Simulation summary

Task: estimate the DFT-r2SCAN result for BAl3Sb4 in R3m.
Answer: density of states within about 0.2 eV of the Fermi level 0.031 states/eV per atom

Task: estimate the DFT (LDA) result for In2SnS2Te2 in R3m, no. 160.
Answer: density of states within about 0.2 eV of the Fermi level 0.269 states/eV per atom